Cu2GaHf2 (P4/mbm), Ge at the Ga position (GeGa), 1 in every 6 substituted by r2SCAN => substitution energy -0.10 eV
YAl (Cmcm), (001) surface, 8.8 Å film by LDA => density of states within about 0.2 eV of the Fermi level 0.840 states/eV per atom
AlAu2Zn2 (Cmc21) by optB88-vdW => density of states within about 0.2 eV of the Fermi level 0.209 states/eV per atom
ScNi9In2 (C2/m), Pb substituting for In, 1 in 6 by PBEsol => density of states within about 0.4 eV of the Fermi level 1.144 states/eV per atom, spin polarisation near the Fermi level -17.59 %, net spin moment of the cell 5.678 μB, largest spin moment on one atom 0.280 μB